DFT results

With r2SCAN, we obtain for tetragonal Ba$_2$PbSnO$_6$ (space group P4/mmm, No. 123) (-1% biaxial strain in the (001) plane) (remark: doubtful) a density of states within about 0.2 eV of the Fermi level of 0.017 states/eV per atom.
With PW91+U, we obtain for tetragonal CuAlSiSe$_4$ (space group I$\bar{4}$, No. 82) (+3% biaxial strain in the (001) plane, other dimensions held) a calculated band gap of 1.80 eV.
With HSE06, we obtain for tetragonal ordered Hf$_{0.25}$Zr$_{0.5}$Ti$_{0.25}$O$_2$ (space group I$\bar{4}$2m, No. 121) (-3% biaxial strain in the (110) plane, other dimensions held) a calculated smallest direct gap of 5.325 eV.
With GFN1-xTB (tight binding), we obtain for rhombohedral Bi$_2$Te$_2$Se (space group R$\bar{3}$m, No. 166) a volume of 28.4 Å³/atom.
With PBEsol, we obtain for double perovskite Ba$_2$ZnWO$_6$ (+2.4% uniaxial strain along [110]) (remark: doubtful) a lowest optical phonon at the zone centre (negative if imaginary) of 76.30 cm⁻¹.
Calculations on NaZn2BO3F2 (space group R-3c) (at 5 GPa) with PBEsol yield an enthalpy relative to the R32 structure of 0.020 meV/atom.
With LDA, we obtain for hexagonal HfNb$_5$N$_6$ (space group P$\bar{6}$m2, No. 187) (+1.2% uniaxial strain along [11-20]) a density of states within about 0.4 eV of the Fermi level of 0.249 states/eV per atom.
Calculations on orthorhombic ZnSiO$_3$ (space group Ibam, No. 72) (-1.2% uniaxial strain along [001]) with PBE yield a longest distance from Si to its first shell of neighbours of 1.636 Å and a mean transverse strain of 0.598 %.
With PBE+U, we obtain for monoclinic Sr$_2$Ca$_2$Mn$_2$O$_7$ (space group P2$_1$/c, No. 14) a formation energy of -2.78 eV/atom.
With PBE, we obtain for tetragonal BaHfGe (space group P4/nmm, No. 129) a density of 6.256 g/cm³, a mean distance to the nearest neighbour of 3.015 Å, a lattice constant a of 4.456 Å, a lattice constant c of 10.39 Å and a mean distance from the Hf site to its 4 nearest neighbours of 2.776 Å.
Calculations on tetragonal CuI$_2$ (space group P4$_2$/nmc, No. 137) with r2SCAN+D4 yield a calculated band gap of 0.00 eV.
With MACE-MPA-0 (machine-learned potential), we obtain for tetragonal YTaCu$_2$Si$_4$ (space group P4mm, No. 99) a lowest optical phonon at the zone centre (negative if imaginary) of 96.82 cm⁻¹.